Calculated properties

## adsorbed titanium cluster of 4 atoms on single-layer MoS2, lowest-lying isomer found, unreacted with the support
GGA-PBEsol results
remark: the same calculation in r2SCAN+rVV10 missed its lab check; the intact adatom is only metastable; rests on an intact structure that is metastable against reacting with the surface
island binding energy per atom with respect to well-separated adatoms (> 0 if bound): 1.23 eV
single-atom removal energy, referenced to an isolated adatom on the surface: 0.77 eV

## gaseous Re(C5H4I)(CO)3 (C5H4I has SMILES Ic1cc[cH-]c1), from the crystalline phase in P212121 with Z_prim = 4
rev-vdW-DF2 results
net dipole moment: 4.70 D
d_avg(Re–C): 2.171 Å

## Ru(0001), with a full layer of H in fcc hollows, O atom (in a molecule with no bond to the surface; bonded to C and Al) of intact adsorbed AlMe2(OiPr), coverage 0.99 per nm²
r2SCAN+rVV10 results
remark: at best metastable, as a reacted form is lower
internuclear distance of the oxygen-carbon bond: 1.39 Å
internuclear distance of the oxygen-aluminum bond: 1.71 Å
height relative to the topmost heavy atom of the surface before adsorption: 3.6 Å

## second transition state in the aqueous cleavage of the Si-Si bond of SiH2-Si on an edge of a ten-atom cage cut from silicon and capped with H, as on a (100) face (a cluster model of silicon) by water (helped by NH3), 3 further explicit waters, etchant at 1 mol/L, direct path with no adduct; at this point: H transfer
ωB97M-V/SMD//B3LYP-D4 results
IAO-derived charge of the silicon center: 0.87 e
intrinsic atomic orbital (IAO) charge of the departing silicon: -0.18 e